First-principles data

the gas-phase dissociative electron attachment e⁻ + triaz → CH3CHNNNCH(CH3)2⁻ + CH3, parent molecule: the neutral radical of the 1,3-diisopropyltriazenido ligand by CCSD(T)//ωB97X-D3(BJ) (remark: not checked against measurements) => thermodynamic energy threshold E_thr at 0 K 1.03 eV
the gas-phase dissociative ionization e⁻ + AsMe2(OtBu) → AsMe(OtBu) + CH3⁺ + 2 e⁻ by PBE0-D3(BJ)//ωB97X-D3(BJ) (remark: not checked against measurements) => thermodynamic energy threshold E_thr at 0 K 12.62 eV
gas-phase dissociative electron attachment e⁻ + Zr(vinyl)(NMe2)3 → Zr(NMe2)3 + C2H3⁻ by PBE0-D3(BJ)//ωB97X-D3(BJ) (remark: not checked against measurements) => thermodynamic energy threshold E_thr at 0 K 2.93 eV
gas-phase dissociative ionization e⁻ + Co(tBu-dad)2 → Co(tBu-dad)⁺ + tBu-dad + 2 e⁻, tBu-dad: 1,4-di-tert-butyl-1,4-diazabutadiene by PBE0-D3(BJ)//ωB97X-D3(BJ) (remark: not checked against measurements) => thermodynamic energy threshold E_thr at 0 K 8.77 eV